sapphire (aluminum(III) oxide), nitrogen-vacancy pair (NO–VAl), charge -3, spin 1/2, about C1 symmetry, nucleus: Al with 5 O at 1.85 to 2.00 Å and 1 N at 1.89 Å, 1.89 Å from the atom with the most spin by HSE06 (remark: the isotropic part lacks core polarization) → smallest-magnitude principal value of the ²⁷Al hyperfine tensor -27.2 MHz, intermediate-magnitude principal value of the ²⁷Al hyperfine tensor -28.9 MHz, aluminum-27 A-tensor principal value with the largest magnitude -29.6 MHz